Simulation summary

## ZrTiS4 [P2/m], -1.5% biaxial strain in the (100) plane
DFT-LDA results
calculated band gap: 0.00 eV

## AlNi [C2/m], +1.5% biaxial strain in the (001) plane
MS-B86bl results
density of states within about 0.2 eV of the Fermi level: 0.407 states/eV per atom

## SrHfO3 [Cmcm], +2% uniaxial strain along [100]
hybrid DFT (HSE06) results
volume: 21.2 Å³ per atom

## Hf2ZrN2 [R3m], at 10 GPa
r2SCAN-L results
volume: 13.5 Å³ per atom